Experimentally, unstrained SiO2 (α-tridymite, triclinic (pseudo-orthorhombic), P1) has a density of 2.281 g/cm³. At the DFT (PBEsol) level, triclinic silica (SiO2) (P1) (+1% biaxial strain in the (001) plane) shows a lattice parameter a of 4.988 Å, a cell parameter along the b axis of 7.181 Å, a c-axis lattice parameter of 7.060 Å, a crystal density of 1.909 g/cm³, an average nearest-neighbor distance ⟨d_NN⟩ of 1.623 Å and a shortest bond length from O to its first coordination sphere of 1.612 Å.